According to PBEsol ΔSCF on r²SCAN+rVV10 geometries, a C atom (bonded to O and 2 C, and to Ru of the surface; one of 2 alike) of intact adsorbed acetylacetone (enol) on adsorbate-free Ru (0001) facet (surface coverage 0.99 nm⁻²) (remark: its lab check passed, but had no case like this) has a C 1s core-level binding energy (CLBE, Fermi-level reference, aligned to one measured peak) of 286.11 eV.

According to HSE06 at r²SCAN's lattice, Si on Hf's site next to Sr on Hf's site in monoclinic HfO2 in P21/c (charge -2, C1 symmetry, local vibrational mode: the highest of 3, mainly a stretch of O-Si) (remark: its lab check passed, but had no case like this) has a harmonic wavenumber ν̃ of 987 cm^-1.

According to rev-vdW-DF2//r²SCAN+rVV10, the etch step (*Si)SiH(OH)2 → *SiH + Si(OH)2(g) (Si(OH)2 leaving) on Si(111) whose top-layer Si atoms each carry one H (cell area 1.15 nm²) (remark: r2SCAN+rVV10 missed its lab check on desorption) has an E_rxn to the isolated products of 1.50 eV and an energy change on desorption of the gaseous product of 0.19 eV.

At the a collision-limit estimate on CCSD(T)//PBE0-D3(BJ) with Lindemann falloff level, the gas-phase reaction Ru(C2H5)Cp(CO)2 → RuCp(CO)2 + C2H5 (remark: not checked against measurements) shows a log10 of the upper limit to the rate constant in s⁻¹ at 300 °C in 100 Pa of N2 of -1.0.